Simulation summary

[HSE06 on r2SCAN geometries] amorphous In-Zn oxide (In:Zn = 2:1), In atom (bonded to 6 O; 3.68 Å from the defect) at an O vacancy holding one H (charge -1; as H on metal; the missing O was bonded to 3 In and 1 Zn; nearest metals Zn at 1.8 Å, In at 1.8 Å, In at 2.2 Å, Zn at 2.9 Å and In at 3.2 Å) (remark: such values missed their lab check, which had only other elements; a learned potential made the glass; it may ionize in a larger cell; metals trap two of the electrons, and in HSE06 such forms are almost never as stable as charge +1): ¹¹⁵In C_Q = 224 MHz
[LAK on r2SCAN geometries] non-crystalline In–Ga–Zn oxide with [In]:[Ga]:[Zn] = 2:1:2, In atom (bonded to 5 O and 1 H; to 5 O without the defect; 1.83 Å from the defect) at interstitial H (charge -1; as H on metal; nearest metals Zn at 1.8 Å, In at 1.8 Å, Zn at 3.0 Å, Ga at 3.0 Å and In at 3.0 Å) (remark: such values missed their lab check, which had only other elements; a learned potential made the glass; usually not the lowest form at this charge; includes a lasting rearrangement of the glass): ¹¹⁵In C_Q = 212 MHz
[HSE06 on r2SCAN geometries] non-crystalline In–Ga–Zn oxide with [In]:[Ga]:[Zn] = 1:1:2, In atom (bonded to 6 O at 2.07 to 2.22 Å), defect-free, quenched sample 6 (remark: such values missed their lab check, which had only other elements; a learned potential made the glass): ¹¹⁵In C_Q = 74 MHz
[HSE06 on r2SCAN geometries] InGaZnO4 in the amorphous state, In atom (with a share of the trapped electrons; neighbours O at 2.10, 2.24 and 2.30 Å; nearest metal In at 2.99 Å; 3.11 Å from the defect) at interstitial H (charge -1; as a hydroxyl; nearest metals Zn at 2.4 Å, Ga at 2.4 Å, Zn at 2.7 Å, In at 3.1 Å and In at 3.3 Å) (remark: such values missed their lab check, which had only other elements; a learned potential made the glass; metals trap two of the electrons, and in HSE06 such forms are almost never as stable as charge +1; includes a lasting rearrangement of the glass): ¹¹⁵In C_Q = -287 MHz, EFG asymmetry parameter η = 0.44
[LAK on r2SCAN geometries] non-crystalline In–Ga–Zn oxide with [In]:[Ga]:[Zn] = 2:1:3, In atom (bonded to 6 O at 2.09 to 2.25 Å), defect-free, quenched sample 1 (remark: such values missed their lab check, which had only other elements; a learned potential made the glass): ¹¹⁵In C_Q = -143 MHz
[LAK on r2SCAN geometries] non-crystalline In–Ga–Zn oxide with [In]:[Ga]:[Zn] = 2:1:1, In atom (bonded to 5 O; 3.50 Å from the defect) at an O vacancy holding one H (charge +1; as H on metal; the missing O was bonded to 2 In and 2 Zn; nearest metals Zn at 2.0 Å, In at 2.2 Å, In at 2.2 Å, Zn at 2.5 Å and Zn at 3.5 Å) (remark: such values missed their lab check, which had only other elements; a learned potential made the glass): ¹¹⁵In C_Q = -155 MHz
[HSE06 on r2SCAN geometries] non-crystalline In–Ga–Zn oxide with [In]:[Ga]:[Zn] = 10:1:1, In atom (with a share of the trapped electrons; neighbours O at 2.12, 2.14, 2.15 and 2.21 Å; nearest metal In at 2.90 Å; 1.83 Å from the defect) at an O vacancy (charge 0; the missing O was bonded to 2 In and 1 Ga; nearest metals In at 1.7 Å, In at 1.8 Å, Ga at 2.2 Å, In at 3.6 Å and Zn at 3.8 Å) (remark: such values missed their lab check, which had only other elements; a learned potential made the glass; it may ionize in a larger cell): ¹¹⁵In C_Q = 173 MHz, EFG asymmetry parameter η = 0.54
[LAK on r2SCAN geometries] a-In-Zn-O (cation ratio In:Zn = 1:1), In atom (bonded to 6 O at 2.15 to 2.28 Å), defect-free, quenched sample 1 (remark: such values missed their lab check, which had only other elements; a learned potential made the glass): ¹¹⁵In C_Q = 92 MHz